First-principles data

According to r2SCAN molecular dynamics, one impact of a neutral 50 eV Ar atom on bare W(110) (incident at 75° from the normal, on a line that passes 1.83 Å from W at the top and 1.43 Å from W at the top, slab at 0 K, depths below the host's highest atom, negative above it) (remark: one trajectory, not a mean) has a projectile depth at 153.4 fs of -4.41 Å. At the LAK on r2SCAN geometries level, crystalline InAlP2 (P-4m2) with 6.8×10²⁰ cm⁻³ of Zn impurities at 6.25% In-site occupancy (ordered-alloy model without spin-orbit coupling, periodic arrangement of neutral dopant atoms, undoped bulk r2SCAN cell dimensions) (remark: not checked against measurements) shows a p/N_A of 1.